Calculated properties

Within r2SCAN-D4//ωB97X-D3(BJ), the gas-phase ion-pair formation e⁻ + MeCH=NH → CH3CNH⁺ + H⁻ + e⁻ (parent molecule: ethanimine) (remark: not checked against measurements) is found to have a reaction threshold energy from thermochemistry at 0 K of 9.53 eV.
Within rev-vdW-DF2//r2SCAN+rVV10, the reaction Zn* + 2 F* + NH3(g) → Zn vacancy + ZnF2(NH3)(g) at a top Zn atom (originally bonded to 4 F and 1 O) on fluorinated wurtzite ZnO(10-10) with 11.9 F/nm² (lateral cell area of 1.34 nm²) (remark: not checked against measurements; the surface is metastable, as it has a lower form) is found to have an energy change of the overall reaction per etched atom of 1.38 eV.
Within RPBE, a single aluminum adatom on the bare NiSi(010) surface indexed in the Pnma setting with b as the smallest lattice parameter (remark: the same calculation in r2SCAN+rVV10 missed its lab check on barriers; probably depends on the cell's size; the thin slab distorts; the surface is metastable, as it has a lower form) is found to have a hopping diffusion barrier along the second easiest direction of 1.269 eV.
the bimolecular gas-phase exchange VCl4 + Al(CH3)3 → V(CH3)Cl3 + Al(CH3)2Cl was studied in transition-state theory with Eckart tunneling on ωB97M-V//ωB97X-D3(BJ) (remark: not checked against measurements; part of the path wasn't followed, so the barrier may be higher; overstated, as the saddle lies below the reactants), where its log10 P_rxn (per collision, T = 100 °C, high-pressure limit) equals -3.8, its log10 P_rxn (per collision, T = 200 °C, high-pressure limit) equals -4.2, its log10 P_rxn (per collision, T = 300 °C, high-pressure limit) equals -4.4 and its log10 P_rxn (per collision, T = 400 °C, high-pressure limit) equals -4.5.
the dissociation of MoF2 into MoF and F in the gas phase was studied in r2SCAN-D4//ωB97X-D3(BJ) (remark: not checked against measurements), where its ΔE_diss(0 K) equals 5.25 eV.
Within HSE06 on r2SCAN geometries, InGaZnO4 (R3m) with Ce on 25% of the In sites (3.1×10²¹ cm⁻³) (crystal with Ga and Zn in separate layers, periodic array of neutral dopants, at the undoped r2SCAN lattice, no spin-orbit coupling) (remark: not checked against measurements) is found to have a cerium character of the conduction band edge of 1.0 % and a conduction-band-edge spin splitting ΔE_c (minority − majority) of 0.006 eV.
Within rev-vdW-DF2 on r2SCAN+rVV10 geometries, one H2 molecule in amorphous Si4O5N2 (remark: not checked against measurements; a learned potential made the glass; in some cells the top is approximate, as no saddle converged) is found to have a median activation energy of permeability for 5 model cells (peak of the lowest-barrier path across the glass, gas-phase reference) of 0.61 eV and an overall diffusion barrier along the optimal minimum-energy path (MEP) through the glass, referenced to the lowest-energy site (5-cell median) of 0.76 eV.
The reaction Mo(CO)5* + H2 → Mo(CO)5(H2) (which leaves the surface) on hydroxylated monoclinic ZrO2(-111), with 4.5 bridging OH per nm², carrying the product of Mo(CO)6 → Mo(CO)5* + CO (lateral cell area: 1.33 nm²) was studied in r2SCAN+rVV10 (remark: not checked against measurements), where its E_TS − E_IS, with the adsorbed state as initial state (IS) equals 0.99 eV, its transition-state energy relative to the separated reactants equals 0.78 eV, its reaction energy to the adsorbed products, relative to the separated reactants equals 0.44 eV, its reaction energy to the fully separated products, referenced to the separated reactants equals 1.17 eV and its desorption energy E_des of the gas-phase product equals 0.72 eV.
Within r2SCAN+rVV10 on r2SCAN geometries, an extra La atom in hydrogenated amorphous silicon nitride (SiN:H) with 20% H (charge +2, Fermi level at mid-gap, mean over cells' lowest sites) (remark: not checked against measurements; the glass is a bond-switching model; charge or spin leaves the guest in some cells; the guest binds to a flaw of the glass in some cells) is found to have a formation energy with μ_La = E(bulk La) of -1.33 eV and an E_sol vs. isolated La atom of -5.54 eV.
Within RPBE on rescaled r2SCAN geometries, the neutral Al vacancy in V2AlC (vanadium aluminum carbide) [P63/mmc, no. 194] (with pure aluminum as the reservoir for the removed atom) (remark: not checked against measurements) is found to have an E_f of 2.72 eV.
Within scalar-relativistic r2SCAN, a pair of neutral Cu and Re atoms in vacuum (lowest-energy state found, separate α and β spatial orbitals) is found to have a ⟨S²⟩ value at R = 0.8 Å of 2.04, a ⟨S²⟩ value at R = 0.9 Å of 2.06, a ⟨S²⟩ value at R = 1 Å of 2.09, a ⟨S²⟩ value at R = 1.1 Å of 2.10, a ⟨S²⟩ value at R = 1.2 Å of 6.01 and a ⟨S²⟩ value at R = 1.3 Å of 6.01.
the gas-phase dissociative ionization e⁻ + GaMe2(OMe) → GaMe2⁺ + OCH3 + 2 e⁻ was studied in PBE0-D3(BJ)//ωB97X-D3(BJ) (remark: not checked against measurements), where its reaction threshold energy from thermochemistry at 0 K equals 9.77 eV.
the gas-phase reaction ZnH(NMe2) → Zn(NMe2) + H was studied in ωB97M-V//PBE0-D3(BJ), where its reaction enthalpy for bond cleavage at 298 K equals 345.5 kJ/mol, its free energy change ΔG for the reaction at 298 K, 1 bar equals 310 kJ/mol, its free energy change ΔG for the reaction at 500 K, 1 bar equals 285 kJ/mol and its free energy change ΔG for the reaction at 700 K, 1 bar equals 260 kJ/mol.
H3PO4-promoted hydrolytic cleavage of the Si–N bond of Si(OSiH3)2(NH2)-NHSiH3 (a cluster representing silicon oxynitride) in water (3 added explicit waters, c(etchant) = 1 mol/L, along the associative path) was studied in ωB97M-V/SMD//B3LYP-D4 (remark: this method missed its lab check), where its electronic energy of the reactant complex relative to the isolated reactants equals -56.2 kJ/mol, its ΔE‡_el (separated reactants → TS1, Si-O bond formation) equals -62.6 kJ/mol, its electronic energy of the first intermediate (adduct) relative to the separated reactants equals -107.9 kJ/mol, its electronic energy of TS2 (H transfer) relative to the separated reactants equals -60.0 kJ/mol, its E_elec rel. to isolated reactants (2nd intermediate, adduct) equals -101.6 kJ/mol and its ΔE‡_elec (separated reactants → TS3, Si–O bond formation) equals -78.3 kJ/mol.
gaseous ReMe4 (name: tetramethylrhenium) was studied in ωB97X-D3(BJ), where its net Hirshfeld charge on the Re atom equals 0.46 e, its sum of Hirshfeld atomic charges within each CH3 ligand equals -0.11 e, its Hirshfeld spin population on the Re atom equals 0.85 and its Hirshfeld spin population on each methyl ligand equals 0.04.
Within HSE06 on r2SCAN geometries, an O atom (neighbours Zn at 1.92 Å (which has 4 O), Zn at 1.97 Å (5 O), Zn at 2.07 Å (5 O), In at 2.13 Å (5 O); 2.47 Å from the defect) at interstitial H (charge 0; as H on metal; nearest metals Zn at 1.8 Å, Ga at 2.0 Å, Zn at 2.7 Å, In at 3.1 Å and Ga at 3.1 Å) in amorphous InGaZnO4 (cooled at 270 K/ps) (remark: a learned potential made the glass; the structure isn't a minimum in HSE06; this form is never the stable one in HSE06) is found to have a one-third of the trace of the ¹⁷O hyperfine tensor of -23.9 MHz, a smallest-magnitude principal value of the ¹⁷O hyperfine tensor of -10.8 MHz, a ¹⁷O HFC tensor principal value of intermediate magnitude of -11.1 MHz and a principal value of A(¹⁷O) with the largest magnitude of -49.8 MHz.